Compound, Space group, Case, Theory, Result
(110)-oriented half-Heusler ZrNiBi surface, -, 4.4 Å slab, PBEsol+DMFT, maximum dynamically screened moment of a d shell in the paramagnetic state 0.044 μB; maximum equal-time d-shell moment 1.012 μB; quasiparticle mass enhancement factor m*/m_b 1.041
(100)-oriented Hf2Au3 surface, "P4/nmm, no. 129", 5.3 Å slab, PBEsol, surface energy 2.11 J m⁻²